Computed values

Calculations on Sc substituting for one Mo atom in the outermost plane of stepped Mo(321) with r2SCAN+rVV10 on rescaled rev-vdW-DF2 geometries (remark: the same calculation in rev-vdW-DF2 missed its lab check on pure metals) yield a Sc_Mo defect formation energy with chemical potentials from solid Sc and solid Mo of -1.35 eV and a segregation energy relative to the equivalent site 4.0 Å below the surface (negative if this site is favored) of -1.28 eV. With r2SCAN+rVV10 on rescaled rev-vdW-DF2 geometries, we obtain for Ge-for-Si substitution at one site 5.1 Å below the Si-terminated C49-TiSi₂(021) surface (axes a < c < b) (remark: the same calculation in rev-vdW-DF2 missed its lab check on pure metals; the real surface would probably be partly covered by its own adatoms) a Ge_Si defect formation energy with chemical potentials from solid Ge and solid Si of 0.27 eV. Calculations on Pt on W's site in amorphous WSi2 (mean over sites) with r²SCAN (remark: not checked against measurements; a learned potential made the glass) yield a substitutional defect formation energy (bulk Pt and bulk W reservoirs) of -0.40 eV. With r2SCAN+rVV10 on rescaled rev-vdW-DF2 geometries, we obtain for substitutional In on the Si site 4.5 Å below the Mo/Si-terminated (110) surface of tetragonal MoSi₂ (remark: the same calculation in rev-vdW-DF2 missed its lab check on pure metals) a substitution energy of In for Si (In referenced to gas-phase InH₃ minus 3/2 H₂, Si to solid Si) of 0.30 eV. Calculations on Mn in place of one Ru atom 0.3 Å below the Ru(10-11) surface with r2SCAN+rVV10 on rescaled rev-vdW-DF2 geometries (remark: the same calculation in rev-vdW-DF2 missed its lab check on pure metals) yield a substitutional incorporation energy of an isolated Mn atom, with the displaced Ru placed in solid Ru of -3.92 eV and a segregation energy relative to the equivalent site 4.4 Å below the surface (negative if this site is favored) of -0.50 eV. Calculations on Sb in place of one Al atom 2.9 Å below the Al-terminated NiAl(100) surface with RPBE on rescaled rev-vdW-DF2 geometries (remark: the same calculation in rev-vdW-DF2 missed its lab check on pure metals; the clean slab may be magnetic) yield a substitution energy of Sb for Al (Sb referenced to gas-phase SbH₃ minus 3/2 H₂, Al to solid Al) of 1.10 eV. Calculations on Ir in place of one N atom 4.3 Å below the TiN(100) surface with RPBE on rescaled rev-vdW-DF2 geometries (remark: the same calculation in rev-vdW-DF2 missed its lab check on pure metals) yield a ΔE_sub for Ir replacing N, bulk Ir and gas-phase NH₃ − 3/2 H₂ references of 6.23 eV. With r2SCAN+rVV10 on rescaled rev-vdW-DF2 geometries, we obtain for Al/Ru-terminated RuAl(110) with one Al atom 2.1 Å below the surface replaced by Zn (remark: the same calculation in rev-vdW-DF2 missed its lab check on pure metals; the slab may have a lower magnetic state) a Zn_Al defect formation energy with chemical potentials from solid Zn and solid Al of 1.74 eV and a segregation energy relative to the equivalent site 4.2 Å below the surface (negative if this site is favored) of 0.01 eV.